Calculated properties

[transition-state theory on RPBE] adsorbed Ru monomer on N-modified Cu(100) (¼ ML N) (remark: not checked against measurements; the added element's arrangement is assumed; the prefactor is assumed, and may be tenfold off): rate per path of hopping in the easiest direction (25 °C) = 0.038 s⁻¹, rate per path of hopping in the easiest direction (100 °C) = 34 s⁻¹, rate per path of hopping in the easiest direction (250 °C) = 86000 s⁻¹, rate per path of hopping in the easiest direction (400 °C) = 7.1e+06 s⁻¹
[a mean-field microkinetic model on optB88-vdW//rev-vdW-DF2 (worse than guessing on published processes)] Mo₃Si film grown by thermal ALD from sequential MoCl₅ and SiH₃Cl exposures, in that order, on Si-terminated Mo₃Si(110), doses: 10 Pa for 2 s then 100 Pa for 10 s, with 5 s purges (remark: this model missed its lab check; some by-products' volatility is assumed; no growth of Mo3Si; that may be false, as this functional puts deposition too far uphill; the amount may depend on the film's assumed reach): net Mo growth per cycle (200 °C) = 0.11 atoms/nm², net Si growth per cycle (200 °C) = 0.23 atoms/nm²
[r2SCAN+rVV10] zb-GaN:Ca,Ta with Ca on 4.17% and Ta on 2.08% of cation sites, zero stress, one Ga₄₅Ca₂TaN₄₈ special quasirandom structure (SQS) (remark: not checked against measurements): energy relative to the wurtzite phase = 30.9 meV per formula unit
[HSE06-D3(BJ)//r2SCAN+rVV10] Cl-covered Si(001)-2×1, with one P atom just under the site, reaction H(g) + Cl* → HCl(g) (abstraction by a radical) at a surface Si atom, 2.36 nm² cell (remark: not checked against measurements): desorption energy of the gaseous product = 0.15 eV
[r2SCAN on HSE06 geometries] HfO2 (space group Pca21), C on O's site next to a vacancy of O, charge -1, spin 1/2, on the O site with 3 Hf at a mean 2.10 Å and the O site with 4 Hf at a mean 2.18 Å, about C1 symmetry, nucleus: Hf with 6 O at 2.09 to 2.21 Å, with the most spin (remark: this charge is never the stable one; the electron may be partly the host's own): net spin on the atom (in its Voronoi cell) = 0.322 electrons
[rev-vdW-DF2] SiIOCH(CH₂N(CH₃)₂)(CH₃)* → SiOCH(CH₂N(CH₃)₂)(CH₃)* + I* on the Ni-terminated δ-Ni₂Si(100) surface (b < a < c) (remark: this method missed its lab check; the saddle is mainly another motion than the bond's breaking): activation barrier from the adsorbed reactant = 0.17 eV
[LAK on r2SCAN geometries] underdense amorphous InGaZnO₄ of density 5.53 g/cm³, O atom (bonded to 2 In and 1 Ga; 3.15 Å from the defect) at interstitial H (charge -1; as H on metal; nearest metals In at 1.9 Å, In at 2.3 Å, Ga at 3.2 Å, In at 3.2 Å and In at 3.3 Å) (remark: such values missed their lab check; a learned potential made the glass; usually not the lowest form at this charge): quadrupole coupling C_Q of ¹⁷O = 4.42 MHz
[ωB97M-V//ωB97X-D3(BJ)] gaseous SbPhCl2, name: dichloro(phenyl)antimony: change in the cation's energy on relaxing from the neutral's geometry = -0.43 eV, change in the anion's energy on relaxing from the neutral's geometry = -1.36 eV
[CCSD(T)//ωB97X-D3(BJ)] NH₂⁺ + V(NH₂) + 2e⁻ fragmentation channel of gas-phase V(NH₂)₂ under electron impact (remark: not checked against measurements): thermochemical threshold energy at 0 K = 15.03 eV
[LDA on r2SCAN geometries] C (space group Fd-3m), slip by 1/2[1-10] on (111), in the shuffle set, with 10×10²⁰ free electrons per cm³ (remark: not checked against measurements): unstable stacking fault energy (also relaxed sideways) = 7698 mJ/m²
[r2SCAN ΔSCF on r2SCAN+rVV10 geometries] clean TiN(100) surface, Si atom (bonded to 2 H and 2 Cl, and to N of the surface) of intact adsorbed SiH2Cl2, 0.86 nm⁻² coverage (remark: not checked against measurements; at best metastable, as a reacted form is lower): core-level Si 2p3/2 binding-energy shift (relative to Si bonded to 2 H and 2 Cl in gaseous SiH2Cl2, after adding the adsorbate-free surface's work function) = -4.21 eV, initial-state part of the Si 2p3/2 shift (relative to Si bonded to 2 H and 2 Cl in gaseous SiH2Cl2, after adding the adsorbate-free surface's work function) = -0.85 eV, final-state (screening) part of the Si 2p3/2 shift (relative to Si bonded to 2 H and 2 Cl in gaseous SiH2Cl2, after adding the adsorbate-free surface's work function) = -3.36 eV
[DFT-PBEsol] OH-terminated α-cristobalite SiO₂(101) with 4.9 single Si-OH groups per nm², band of the O-H stretch of hydrogen-bonded OH bonded to Si (the lower in wavenumber of 2 such; one mode per cell) at the reacting site after the step O-SiH3* + H2O → O-SiH2(OH)* + H2 (earlier: SiH3(NiPr2) binds at O-H and loses NiPr2 as HNiPr2), slab model with a cell area of 1.6 nm² (remark: not checked against measurements; the product may have lower forms; rough, from few k-points): infrared intensity (per cell, summed over both in-plane directions) = 1500 km/mol
[RPBE ΔSCF on r2SCAN+rVV10 geometries] bare RuAl(110), C atom (in C10H9Ru; bonded to H, 2 C and Ru, and to Ru of the surface) of reacted RuCp2 (split into C10H9Ru (on Al and Ru) and H (on Ru)), coverage 1.00 per nm² (remark: its lab check passed, but had no case like this; other products may be lower): core-level C 1s binding energy (from the Fermi level, calibrated to one measured line) = 284.51 eV
[HISS] near-interfacial Si DB (back bonds to 2 O and 1 Si) in the SiO₂/Si₀.₇₅Ge₀.₂₅(110) structure with Si₀.₇₅Ge₀.₂₅ constrained in-plane to the Si lattice, distance from interface 1 into the amorphous SiO₂: 1.4 Å (remark: one site in one model; shallow levels aren't counted): stable charge with the Fermi level at the VBM of Si0.75Ge0.25 = 1 e, stable charge with the Fermi level at the CBM of Si0.75Ge0.25 = 0.00 e
[rev-vdW-DF2] Ru(chd)(CO)3 adsorbed on Ru(10-15), chd: 1,3-cyclohexadiene (remark: some starts fell apart, so it may be short-lived): shortest bond from adsorbate Ru to surface Ru = 2.66 Å, shortest bond from adsorbate C to surface Ru = 2.05 Å, shortest bond from adsorbate O to surface Ru = 2.14 Å, longest Ru-C bond length within the adsorbate = 2.27 Å, longest C-C bond length within the adsorbate = 1.54 Å, longest C-O bond length within the adsorbate = 1.32 Å
[r2SCAN+rVV10] H-terminated Si(111) with one H per top-layer Si atom, etch step (*Si)3SiBr + Br(g) → (*Si)2SiBr2 + *Si• (Br• breaking the Si-Si back bond), in-plane supercell area: 1.15 nm2 (remark: its electronic state is in doubt; the etchant has already bound at the start; the saddle may be that of another motion; without the halogen atom's spin-orbit coupling): zero-point correction to the transition-state energy (relative to the separated reactants) = -0.02 eV